Simulation summary

When the Ga vacancy in ZnGaInO₄ (#10) (Ga and Zn ordered in rows, charge 0, spin 1/2, about C1 symmetry, nucleus: In with 6 O at 2.12 to 2.34 Å, 2.34 Å from the atom with the most spin) is calculated with PBEsol on HSE06 geometries (remark: the state is in doubt), the quadrupole coupling eQVzz/h of ¹¹⁵In is 196 MHz and the net spin on the atom (in its Voronoi cell) is 0.011 electrons.